Calculated properties

crystal  case  method  remark  solute segregation energy E_segr from the film's mid-thickness (negative for favourable segregation) [eV per Al]
slab model of the monoclinic ZrO2 (-111) surface (P21/c, free-standing, 6 cation layers)  with 2 H2O taken up on each face, doped with 1 Al for Zr and 1 interstitial H per 44 Å² cell, dopants in the outermost cation layer  one-shot HSE06 on r²SCAN+rVV10 orbitals and geometries  the same calculation in r2SCAN+rVV10 missed its lab check  -0.935
unsupported ultrathin film of rutile-phase TiO2 (P42/mnm) consisting of 6 cation planes parallel to (110)  p(2×1), clean surfaces, 2 Al on Ti sites plus 1 O vacancy per 38 Å², dopants one cation layer below the surface  r²SCAN+rVV10  this method missed its lab check  0.032